First-principles data

## monoclinic HfO₂, complex of Si at the Hf position and Nb at the Hf position (SiHf–NbHf), net magnetization 1 μB (q = +2), 0 μB (q = +1)
HSE06 results
remark: the same atoms are lower as another defect; the host itself traps this carrier about as well
transition level ε(2+/+) measured from the VBM: 0.48 eV
transition level ε(2+/+) measured down from the CBM: 5.24 eV

## TS for inward diffusion of N at Al-terminated Al₃Ti(110), 1.4 × 10¹⁴ N atoms/cm², between the preferred subsurface site in the top 2.15 Å and the preferred site 2.15–5 Å deep
rev-vdW-DF2 results
largest host-lattice atomic displacement u_max: 0.22 angstrom
host deformation energy: 0.58 eV

## bare monoclinic ZrO2(-111), band of the skeletal bend at N bonded to two C and two Zr (mixed with the antisymmetric Zr-N stretch of N bonded to two C and two Zr; skeletal bend at Zr bonded to N and six O; the lower in wavenumber of 2 such; one mode per cell) at the reacting site after the step SiMe3(NMe2) → SiMe3* + NMe2*, 1.3 nm² cell
r2SCAN+rVV10 results
remark: the product may have lower forms; less sure, as it couples to atoms that were held
assigned motion's contribution to the vibrational band: 35 %

## α-Al2O3 (space group R-3c), Hf on Al's site next to Mg on Al's site, charge +1, spin 1/2, about C1 symmetry, nucleus: O with 4 Al at 1.89 to 2.07 Å, 2.37 Å from the atom with the most spin
DD-PBE0 on HSE06 geometries results
¹⁷O Fermi contact term: -41.7 MHz
anisotropic part b of the ¹⁷O hyperfine interaction (A∥ = a_iso + 2b): -47.2 MHz
C_Q(¹⁷O): -3.20 MHz
Voronoi atomic spin population ρ: 0.277 electrons

## Si0.5Ge0.5(100), with OH on each dimer's Si and H on its Ge, on alternate sides of the row, recoil ejection of GeH from the surface, kick along the outward normal to the group GeH as a whole, which has 3 Ge-Si bonds to the surface and whose Ge lies 2.14 Å below the highest atom, 1.22 nm² cell at 0 K
r2SCAN results
remark: Bader's method divides the host's own bonds unreliably
q_Bader of the kicked Ge (before the kick): 0.00 e
average net atomic charge (Bader) per Si atom bonded to it before the recoil is applied: 0.50 e

## α-cristobalite SiO2(101) with 2.4 OSiMe3 and 2.4 OH per nm², C atom (in a molecule with no bond to the surface; bonded to 2 H and 2 C; one of 2 alike) of intact adsorbed BuOH, coverage 0.61 per nm²
PBEsol ΔSCF on r2SCAN+rVV10 geometries results
remark: not checked against measurements; one of several forms of this termination
core-level C 1s binding-energy shift (relative to C bonded to 2 H and 2 C in gaseous BuOH, a mean over 2 such atoms): -1.08 eV

## Ru(Me-amd)2(CO)2 adsorbed on Ru(0001) precovered with 7.5 O per nm², 1.59 nm² cell, Me-amd: N,N'-dimethylacetamidinate
rev-vdW-DF2 results
q_Bader(ads): -0.40 e
ΔΦ_ads: -1.36 eV
ω_max of the adsorbate (harmonic): 3105 cm-1

## 4-layer GaS with AbbA CaaC AbbA BccB stacking, atomic planes listed from the bottom, A/B/C for anions and a/b/c for cations
optB86b-vdW results
remark: not checked against measurements
electrostatic potential offset of layer 2 relative to layer 1 (averaged over each layer's atoms, layers labelled from the bottom): 23.2 mV
electrostatic potential offset of layer 3 relative to layer 2 (averaged over each layer's atoms, layers labelled from the bottom): -16.0 mV
electrostatic potential offset of layer 4 relative to layer 3 (averaged over each layer's atoms, layers labelled from the bottom): -23.3 mV

## perfect crystal of C11b MoSi2, minimal cell that admits no slip, under tension along the (103) plane normal at 0 K, no transverse strain or shear, positive stress means tension
PBEsol results
tensile stress at 18% strain: 41.1 GPa
tensile stress at 18.75% strain: 41.2 GPa
tensile stress at 19.5% strain: 41.1 GPa
tensile stress at 21% strain: 40.5 GPa
tensile stress at 24% strain: 38.5 GPa
tensile stress at 27% strain: 35.6 GPa

## uncoated rutile-phase GeO₂(110), ordered monolayer of the carboxylic acid C9H18O2 (R-COOH → RCOO* + H*, R = octyl, H* on a surface anion), 4.2 × 10¹⁴ molecules/cm², 3 per cell
rev-vdW-DF2 results
remark: not checked against measurements; sensitive to the slab's thickness; protons moved, so the layer isn't quite the equation's product
ΔE_rxn per molecule (vs uncoated surface + gas, negative if favourable): -2.34 eV
SAM formation energy per area vs the unfunctionalized surface and gas-phase precursor (favorable when negative): -9.8 eV/nm²

## Si (space group Fd3̄m, #227), W on Si's site at the 90° Shockley partial, Burgers vector 1/6⟨112⟩, line along ⟨110⟩, glide plane (111), core structure: glide set, with the double-period reconstruction, one defect per 15.4 Å of line
r2SCAN results
remark: this method missed its lab check
binding energy to the dislocation (positive = attractive) for a mid-gap Fermi level, charge state -1 at the core and 0 in the bulk: 0.85 eV
binding energy to the dislocation in charge state 0 (positive = attractive): 0.84 eV
binding energy to the dislocation in charge state -1 (positive = attractive): 1.25 eV

## non-crystalline In–Ga–Zn oxide with [In]:[Ga]:[Zn] = 4:1:1, O atom (bonded to 1 In, 1 Ga and 1 Zn at 1.86 to 2.07 Å), melt-quench model no. 7, without defects
r2SCAN results
remark: such values missed their lab check; a learned potential made the glass
¹⁷O QCC (C_Q): 4.90 MHz
η_Q: 0.07

## 4H-SiC (space group P6₃mc, #186), complex of Sc at the Si position and O at the C position (ScSi–OC), 4H polytype, charge 0, spin 1/2, on the hexagonal site of C and the quasi-cubic site of Si, about C1 symmetry, nucleus: Si with 4 C at 1.83 to 1.90 Å, 3.06 Å from the atom with the most spin
PBEsol on HSE06 geometries results
Voronoi atomic spin population ρ: 0.012 electrons

## short-circuited IrO₂(100)/Hf₀.₅Zr₀.₅O₂(001)/IrO₂(100) capacitor with a polar Pca2_1 film and O-terminated electrodes, 8 cation planes thick, ordered alloy, rutile IrO2 strained to fit the film, abrupt single-domain model, polarization counted from cubic fluorite, with 1/2 O removed for each outermost cation at its top interface, polarized away from the top interface
RPBE on r2SCAN+rVV10 geometries results
remark: not checked against measurements; the reference film became distorted at an interface
top-interface n-type SBH change from its stoichiometric value: -1.09 eV

## hexagonal La₂O₃ (space group P3̄m1, #164), complex of a La vacancy and N at the O position (VLa–NO), charge +1, at a 4-fold site of O, C1 symmetry, local vibrational mode: the highest of 3
r2SCAN results
kinetic energy distribution (KED) fraction for the N atom in the defect: 0.56
modal KE fraction (O neighbour, 1.36 Å from defect N): 0.26
modal KE fraction (O neighbour, 1.38 Å from defect N): 0.18
angle between the c axis and the displacement of the defect N atom: 61 deg

## amorphous ternary oxide containing gallium and zinc in a mole ratio of 1 to 1, O atom (bonded to 1 Ga and 2 Zn; 2.84 Å from the defect) at interstitial H (charge +1; as a hydroxyl; nearest metals Zn at 2.3 Å, Ga at 2.3 Å, Zn at 2.4 Å, Ga at 2.6 Å and Ga at 2.6 Å)
r2SCAN results
remark: such values missed their lab check; a learned potential made the glass
¹⁷O QCC (C_Q): 4.33 MHz
η_Q: 0.61